{"compound": "protonolysis reaction Sn(CH3)2Cl2(g) + HCl(g) → Sn(CH3)Cl3(g) + CH4(g)", "method": "transition-state theory with Eckart tunneling on ωB97M-V//ωB97X-D3(BJ)", "remark": "this method missed its lab check on rates", "common logarithm of the high-pressure limiting rate coefficient in cm³ molecule⁻¹ s⁻¹ at 100 °C": -29.9, "common logarithm of the high-pressure limiting rate coefficient in cm³ molecule⁻¹ s⁻¹ at 200 °C": -26.5, "common logarithm of the high-pressure limiting rate coefficient in cm³ molecule⁻¹ s⁻¹ at 300 °C": -24.1, "common logarithm of the high-pressure limiting rate coefficient in cm³ molecule⁻¹ s⁻¹ at 400 °C": -22.4}